First-principles data

Q: What does r2SCAN+rVV10 give for amorphous In19.1Al10.3Sn8.8O61.8 (remark: a learned potential made the glass)?
A: The phonon heat capacity C_v(100 K) in the harmonic approximation is 0.169 kJ/(kg K), the phonon heat capacity C_v(150 K) in the harmonic approximation is 0.254 kJ/(kg K), the phonon heat capacity C_v(200 K) in the harmonic approximation is 0.322 kJ/(kg K), the phonon heat capacity C_v(250 K) in the harmonic approximation is 0.373 kJ/(kg K), the phonon heat capacity C_v(300 K) in the harmonic approximation is 0.412 kJ/(kg K) and the phonon heat capacity C_v(400 K) in the harmonic approximation is 0.462 kJ/(kg K).

Task: estimate the r2SCAN+rVV10 result for amorphous Al27.3P9.1O63.6 (remark: a learned potential made the glass).
Answer: phonon heat capacity C_v(500 K) in the harmonic approximation 0.989 kJ/(kg K) and phonon heat capacity C_v(600 K) in the harmonic approximation 1.05 kJ/(kg K)

Q: What does r2SCAN+rVV10 give for melt-quenched amorphous 80SiO₂–8.1Y₂O₃–11.9GeO₂ (mol%) (remark: a learned potential made the glass)?
A: The phonon heat capacity C_v(500 K) in the harmonic approximation is 0.808 kJ/(kg K) and the phonon heat capacity C_v(600 K) in the harmonic approximation is 0.856 kJ/(kg K).

Task: estimate the r2SCAN result for FeCoB glass (atomic ratio Fe:Co:B = 51:34:15) (remark: a learned potential made the glass).
Answer: phonon heat capacity C_v(100 K) in the harmonic approximation 0.231 kJ/(kg K), phonon heat capacity C_v(150 K) in the harmonic approximation 0.326 kJ/(kg K), phonon heat capacity C_v(200 K) in the harmonic approximation 0.381 kJ/(kg K), phonon heat capacity C_v(250 K) in the harmonic approximation 0.414 kJ/(kg K), phonon heat capacity C_v(300 K) in the harmonic approximation 0.436 kJ/(kg K) and phonon heat capacity C_v(400 K) in the harmonic approximation 0.461 kJ/(kg K)

Task: estimate the r2SCAN result for FeCoB glass (atomic ratio Fe:Co:B = 52:16:32) (remark: a learned potential made the glass).
Answer: phonon heat capacity C_v(100 K) in the harmonic approximation 0.223 kJ/(kg K), phonon heat capacity C_v(150 K) in the harmonic approximation 0.334 kJ/(kg K), phonon heat capacity C_v(200 K) in the harmonic approximation 0.407 kJ/(kg K), phonon heat capacity C_v(250 K) in the harmonic approximation 0.455 kJ/(kg K), phonon heat capacity C_v(300 K) in the harmonic approximation 0.489 kJ/(kg K) and phonon heat capacity C_v(400 K) in the harmonic approximation 0.529 kJ/(kg K)

Q: What does r2SCAN+rVV10 give for amorphous Ta19Zr8.3Si1.8Ba1.5O69.3 (remark: a learned potential made the glass)?
A: The phonon heat capacity C_v(100 K) in the harmonic approximation is 0.143 kJ/(kg K), the phonon heat capacity C_v(150 K) in the harmonic approximation is 0.210 kJ/(kg K), the phonon heat capacity C_v(200 K) in the harmonic approximation is 0.262 kJ/(kg K), the phonon heat capacity C_v(250 K) in the harmonic approximation is 0.301 kJ/(kg K), the phonon heat capacity C_v(300 K) in the harmonic approximation is 0.330 kJ/(kg K) and the phonon heat capacity C_v(400 K) in the harmonic approximation is 0.370 kJ/(kg K).

Q: What does r2SCAN+rVV10 give for amorphous Si21.9Na12.1Al6.5O59.5 (remark: a learned potential made the glass)?
A: The phonon heat capacity C_v(100 K) in the harmonic approximation is 0.326 kJ/(kg K), the phonon heat capacity C_v(150 K) in the harmonic approximation is 0.485 kJ/(kg K), the phonon heat capacity C_v(200 K) in the harmonic approximation is 0.612 kJ/(kg K), the phonon heat capacity C_v(250 K) in the harmonic approximation is 0.715 kJ/(kg K), the phonon heat capacity C_v(300 K) in the harmonic approximation is 0.800 kJ/(kg K) and the phonon heat capacity C_v(400 K) in the harmonic approximation is 0.926 kJ/(kg K).

Task: estimate the r2SCAN+rVV10 result for amorphous Si21.2Ge8.2B4.8O65.9 (remark: a learned potential made the glass).
Answer: phonon heat capacity C_v(500 K) in the harmonic approximation 0.855 kJ/(kg K) and phonon heat capacity C_v(600 K) in the harmonic approximation 0.910 kJ/(kg K)

Q: What does r2SCAN+rVV10 give for amorphous Si76Al24 oxynitride with 57% N (remark: a learned potential made the glass)?
A: The phonon heat capacity C_v(100 K) in the harmonic approximation is 0.192 kJ/(kg K), the phonon heat capacity C_v(150 K) in the harmonic approximation is 0.349 kJ/(kg K), the phonon heat capacity C_v(200 K) in the harmonic approximation is 0.491 kJ/(kg K), the phonon heat capacity C_v(250 K) in the harmonic approximation is 0.613 kJ/(kg K), the phonon heat capacity C_v(300 K) in the harmonic approximation is 0.716 kJ/(kg K) and the phonon heat capacity C_v(400 K) in the harmonic approximation is 0.870 kJ/(kg K).

Q: What does r2SCAN give for CaZrBP glass (atomic ratio Ca:Zr:B:P = 68:20:7:5) (remark: a learned potential made the glass; the alloy has partly unmixed)?
A: The phonon heat capacity C_v(100 K) in the harmonic approximation is 0.369 kJ/(kg K), the phonon heat capacity C_v(150 K) in the harmonic approximation is 0.432 kJ/(kg K), the phonon heat capacity C_v(200 K) in the harmonic approximation is 0.462 kJ/(kg K), the phonon heat capacity C_v(250 K) in the harmonic approximation is 0.480 kJ/(kg K), the phonon heat capacity C_v(300 K) in the harmonic approximation is 0.490 kJ/(kg K) and the phonon heat capacity C_v(400 K) in the harmonic approximation is 0.503 kJ/(kg K).

Q: What does r2SCAN+rVV10 give for amorphous GeSbTe (atomic ratio Ge:Sb:Te = 23:42:35) (remark: a learned potential made the glass)?
A: The phonon heat capacity C_v(100 K) in the harmonic approximation is 0.178 kJ/(kg K), the phonon heat capacity C_v(150 K) in the harmonic approximation is 0.199 kJ/(kg K), the phonon heat capacity C_v(200 K) in the harmonic approximation is 0.208 kJ/(kg K), the phonon heat capacity C_v(250 K) in the harmonic approximation is 0.213 kJ/(kg K), the phonon heat capacity C_v(300 K) in the harmonic approximation is 0.215 kJ/(kg K) and the phonon heat capacity C_v(400 K) in the harmonic approximation is 0.218 kJ/(kg K).

Task: estimate the r2SCAN+rVV10 result for amorphous Zn58Si30W12 oxide (remark: a learned potential made the glass).
Answer: phonon heat capacity C_v(500 K) in the harmonic approximation 0.583 kJ/(kg K) and phonon heat capacity C_v(600 K) in the harmonic approximation 0.608 kJ/(kg K)

Task: estimate the r2SCAN result for CoFeP glass (atomic ratio Co:Fe:P = 61:23:16) (remark: a learned potential made the glass).
Answer: phonon heat capacity C_v(100 K) in the harmonic approximation 0.240 kJ/(kg K), phonon heat capacity C_v(150 K) in the harmonic approximation 0.329 kJ/(kg K), phonon heat capacity C_v(200 K) in the harmonic approximation 0.377 kJ/(kg K), phonon heat capacity C_v(250 K) in the harmonic approximation 0.404 kJ/(kg K), phonon heat capacity C_v(300 K) in the harmonic approximation 0.421 kJ/(kg K) and phonon heat capacity C_v(400 K) in the harmonic approximation 0.439 kJ/(kg K)

Q: What does r2SCAN+rVV10 give for amorphous Sn18.3Zn11.3W5.6O64.8 (remark: a learned potential made the glass)?
A: The phonon heat capacity C_v(500 K) in the harmonic approximation is 0.445 kJ/(kg K) and the phonon heat capacity C_v(600 K) in the harmonic approximation is 0.460 kJ/(kg K).

Task: estimate the r2SCAN result for WCuFe glass (atomic ratio W:Cu:Fe = 58:25:17) (remark: a learned potential made the glass; some cells are partly ordered).
Answer: phonon heat capacity C_v(500 K) in the harmonic approximation 0.185 kJ/(kg K) and phonon heat capacity C_v(600 K) in the harmonic approximation 0.186 kJ/(kg K)

Q: What does r2SCAN+rVV10 give for amorphous C:H (52 at.% C and 48 at.% H, ρ = 1.693 g/cm³) (remark: a learned potential made the glass)?
A: The phonon heat capacity C_v(500 K) in the harmonic approximation is 1.81 kJ/(kg K) and the phonon heat capacity C_v(600 K) in the harmonic approximation is 2.09 kJ/(kg K).

Q: What does r2SCAN+rVV10 give for amorphous Al18.4Sr13.5Hf9O59.1 (remark: a learned potential made the glass)?
A: The phonon heat capacity C_v(500 K) in the harmonic approximation is 0.516 kJ/(kg K) and the phonon heat capacity C_v(600 K) in the harmonic approximation is 0.536 kJ/(kg K).

Task: estimate the r2SCAN+rVV10 result for amorphous In90W10 oxide (remark: a learned potential made the glass).
Answer: phonon heat capacity C_v(500 K) in the harmonic approximation 0.404 kJ/(kg K) and phonon heat capacity C_v(600 K) in the harmonic approximation 0.416 kJ/(kg K)

Q: What does r2SCAN give for ZrCo glass (atomic ratio Zr:Co = 73:27) (remark: a learned potential made the glass)?
A: The phonon heat capacity C_v(100 K) in the harmonic approximation is 0.216 kJ/(kg K), the phonon heat capacity C_v(150 K) in the harmonic approximation is 0.257 kJ/(kg K), the phonon heat capacity C_v(200 K) in the harmonic approximation is 0.275 kJ/(kg K), the phonon heat capacity C_v(250 K) in the harmonic approximation is 0.284 kJ/(kg K), the phonon heat capacity C_v(300 K) in the harmonic approximation is 0.289 kJ/(kg K) and the phonon heat capacity C_v(400 K) in the harmonic approximation is 0.294 kJ/(kg K).

Q: What does r2SCAN+rVV10 give for amorphous Zr11.7Te21.7O66.7 (remark: a learned potential made the glass)?
A: The phonon heat capacity C_v(100 K) in the harmonic approximation is 0.184 kJ/(kg K), the phonon heat capacity C_v(150 K) in the harmonic approximation is 0.263 kJ/(kg K), the phonon heat capacity C_v(200 K) in the harmonic approximation is 0.321 kJ/(kg K), the phonon heat capacity C_v(250 K) in the harmonic approximation is 0.364 kJ/(kg K), the phonon heat capacity C_v(300 K) in the harmonic approximation is 0.395 kJ/(kg K) and the phonon heat capacity C_v(400 K) in the harmonic approximation is 0.435 kJ/(kg K).

Q: What does r2SCAN give for amorphous MoFeN (atomic ratio Mo:Fe:N = 76:15:9) (remark: a learned potential made the glass; some cells are partly ordered)?
A: The phonon heat capacity C_v(500 K) in the harmonic approximation is 0.291 kJ/(kg K) and the phonon heat capacity C_v(600 K) in the harmonic approximation is 0.293 kJ/(kg K).

Q: What does r2SCAN+rVV10 give for melt-quenched amorphous Sb₄₃Si₂₀Te₃₇ (remark: a learned potential made the glass)?
A: The phonon heat capacity C_v(100 K) in the harmonic approximation is 0.173 kJ/(kg K), the phonon heat capacity C_v(150 K) in the harmonic approximation is 0.198 kJ/(kg K), the phonon heat capacity C_v(200 K) in the harmonic approximation is 0.212 kJ/(kg K), the phonon heat capacity C_v(250 K) in the harmonic approximation is 0.220 kJ/(kg K), the phonon heat capacity C_v(300 K) in the harmonic approximation is 0.224 kJ/(kg K) and the phonon heat capacity C_v(400 K) in the harmonic approximation is 0.230 kJ/(kg K).

Task: estimate the r2SCAN+rVV10 result for amorphous GeSbTe (atomic ratio Ge:Sb:Te = 36:32:32) (remark: a learned potential made the glass).
Answer: phonon heat capacity C_v(500 K) in the harmonic approximation 0.232 kJ/(kg K) and phonon heat capacity C_v(600 K) in the harmonic approximation 0.233 kJ/(kg K)

Task: estimate the r2SCAN+rVV10 result for amorphous InTeSe (atomic ratio In:Te:Se = 17:75:8) (remark: a learned potential made the glass).
Answer: phonon heat capacity C_v(500 K) in the harmonic approximation 0.203 kJ/(kg K) and phonon heat capacity C_v(600 K) in the harmonic approximation 0.204 kJ/(kg K)

Task: estimate the r2SCAN+rVV10 result for amorphous La17.3Hf11.7Al8.7O62.3 (remark: a learned potential made the glass).
Answer: phonon heat capacity C_v(100 K) in the harmonic approximation 0.154 kJ/(kg K), phonon heat capacity C_v(150 K) in the harmonic approximation 0.222 kJ/(kg K), phonon heat capacity C_v(200 K) in the harmonic approximation 0.273 kJ/(kg K), phonon heat capacity C_v(250 K) in the harmonic approximation 0.311 kJ/(kg K), phonon heat capacity C_v(300 K) in the harmonic approximation 0.338 kJ/(kg K) and phonon heat capacity C_v(400 K) in the harmonic approximation 0.373 kJ/(kg K)

Q: What does r2SCAN give for Ta4Ni glass (remark: a learned potential made the glass; some cells are partly ordered)?
A: The phonon heat capacity C_v(500 K) in the harmonic approximation is 0.157 kJ/(kg K) and the phonon heat capacity C_v(600 K) in the harmonic approximation is 0.158 kJ/(kg K).

Q: What does r2SCAN+rVV10 give for amorphous GeAsSe (atomic ratio Ge:As:Se = 16:31:53) (remark: a learned potential made the glass)?
A: The phonon heat capacity C_v(500 K) in the harmonic approximation is 0.319 kJ/(kg K) and the phonon heat capacity C_v(600 K) in the harmonic approximation is 0.321 kJ/(kg K).

Q: What does r2SCAN+rVV10 give for amorphous GeSeS (atomic ratio Ge:Se:S = 20:71:9) (remark: a learned potential made the glass)?
A: The phonon heat capacity C_v(500 K) in the harmonic approximation is 0.331 kJ/(kg K) and the phonon heat capacity C_v(600 K) in the harmonic approximation is 0.334 kJ/(kg K).

Task: estimate the r2SCAN+rVV10 result for amorphous Al34.8Si4.3O60.9 (remark: a learned potential made the glass).
Answer: phonon heat capacity C_v(100 K) in the harmonic approximation 0.223 kJ/(kg K), phonon heat capacity C_v(150 K) in the harmonic approximation 0.395 kJ/(kg K), phonon heat capacity C_v(200 K) in the harmonic approximation 0.548 kJ/(kg K), phonon heat capacity C_v(250 K) in the harmonic approximation 0.676 kJ/(kg K), phonon heat capacity C_v(300 K) in the harmonic approximation 0.778 kJ/(kg K) and phonon heat capacity C_v(400 K) in the harmonic approximation 0.921 kJ/(kg K)

Q: What does r2SCAN+rVV10 give for amorphous Ta12.6Ga12.3Ti8.3O66.7 (remark: a learned potential made the glass)?
A: The phonon heat capacity C_v(500 K) in the harmonic approximation is 0.474 kJ/(kg K) and the phonon heat capacity C_v(600 K) in the harmonic approximation is 0.492 kJ/(kg K).

Task: estimate the r2SCAN+rVV10 result for amorphous SiC1.273 (ρ = 2.537 g/cm³) (remark: a learned potential made the glass; the glass is under strong stress).
Answer: phonon heat capacity C_v(500 K) in the harmonic approximation 1.05 kJ/(kg K) and phonon heat capacity C_v(600 K) in the harmonic approximation 1.11 kJ/(kg K)

Q: What does r2SCAN+rVV10 give for amorphous Hf20.3Si13O66.7 (remark: a learned potential made the glass)?
A: The phonon heat capacity C_v(500 K) in the harmonic approximation is 0.418 kJ/(kg K) and the phonon heat capacity C_v(600 K) in the harmonic approximation is 0.438 kJ/(kg K).